TaNiGe (space group Pnma), (100) surface, 9.3 Å film by HSE (remark: doubtful: it includes the strain energy of another functional's geometry) → surface energy γ 2.96 J/m^2
ZrV2Te6 (space group #12), 2D sheet, 2-layer-thick film by MS0 → workfunction 5.14 eV
Hf2ZrV2Se10 (space group #12), 2D sheet, 2-layer-thick film by BEEF-vdW → total magnetic moment per atom 0.15 Bohr magnetons per atom
TaMn4Rh (space group #216), Cr_Mn center, 1 out of 16 by GGA-PBEsol → substitution energy E_sub 0.16 eV
Au3Cu (space group #221), Zn_Au center, 1 out of 24 by HSE (remark: doubtful: it includes the strain energy of another functional's geometry) → substitution energy E_sub -0.46 eV
InGa4AlSb6 (space group P2), neutral Ga vacancy (site 1 of 2), 24-atom cell by HSE → theoretical largest eigenvalue gap in the neighborhood of the Fermi level 0.549 eV, theoretical ε(lowest unoccupied) − ε(highest occupied) 0.000 eV
Li2CaGe (space group #225) by MACE-MPA-0 (machine-learned potential) → V/N 18.4 Å^3/atom
V8Sn, film with its surfaces parallel to the (101) planes, ~12 Å slab cut parallel to the {310} planes of the cubic parent structure by GGA-PBEsol → density of states N(E) averaged over approximately EF ± 0.2 eV 1.155 states/eV per atom
fcc platinum, Si_Pt center, 1 out of 27 by GGA-PBEsol (remark: doubtful) → substitution energy E_sub -1.53 eV
Be2Zn3Se5 (space group #160) by HISS → theoretical largest eigenvalue gap in the neighborhood of the Fermi level 3.430 eV, theoretical ε(lowest unoccupied) − ε(highest occupied) 3.430 eV
Cs2Rh2Se3S (space group #8) by HSE → formation energy per atom -0.86 eV atom⁻¹
Ni2AgAl3 (space group #123) by AM05 → density of states N(E) averaged over approximately EF ± 0.4 eV 0.322 states/eV per atom